Computed values

Formula	Symmetry	System	Functional	Remark	Result
FeMoNiPt	P4mm, tetragonal	(110) facet, 3.8 Å slab	DFT-PBE	-	mean distance to the nearest neighbour 2.455 Å; distance between the film's outermost nuclei 1.940 Å; shortest distance between two atoms 2.359 Å
HfZrS2Te2	Pm	As substituting for S (site 2 of 4), 12.5% As	r2SCAN+D3(BJ)	-	density of states within about 0.4 eV of the Fermi level 0.177 states/eV per atom
InGa3Se3S	P3m1	neutral Ga vacancy (next to 1 Ga and 3 S), under +2% of biaxial strain in the (0001) plane (on the ordered crystal's own axes), 32-atom cell	PBE+D4	-	computed gap between filled and empty levels 0.000 eV
O₄RuTi	P4̄2₁m, tetragonal	(100) facet, 4.7 Å slab	DFT-PBE	-	density of states within about 0.2 eV of the Fermi level 1.002 states/eV per atom
K2PdCl4	P4/mmm	neutral K vacancy, 28-atom cell	DFT-PBEsol	-	net spin moment of the cell 0.999 μB; largest spin moment on one atom 0.134 μB
HfTiO₄ (hafnium titanate)	I4̄m2, tetragonal	-	DFT-PBE	-	volume 12.9 Å³/atom
MoS₃SeW	P3m1, trigonal	neutral Mo vacancy defect (next to 6 S), 36 atoms per supercell, pure elements as reference	vdW-DF-cx	doubtful: it includes the strain energy of another functional's geometry	defect formation energy 6.86 eV
FeNi	C2/m, monoclinic	(100) facet, 8.1 Å slab	DFT-PBEsol	-	net moment 1.66 μB/atom
CNbV	P2₁/m, monoclinic	(010) facet, 4.5 Å slab	SevenNet-0 (machine-learned potential)	-	surface energy 2.78 J/m2
MAX-phase CGeTi₂	-	neutral Ti vacancy defect, 32 atoms per supercell, pure elements as reference	DFT-r2SCAN	doubtful	defect formation energy 4.62 eV
AlAs₃Ga₂	Cm, monoclinic	-	DFT-PBEsol	-	bulk modulus 70 GPa
Cd₂MgO₆Zn₃	P3m1, trigonal	neutral Mg self-interstitial, 36 atoms per supercell, pure elements as reference	PET-OMat-S (machine-learned potential)	-	defect formation energy -0.67 eV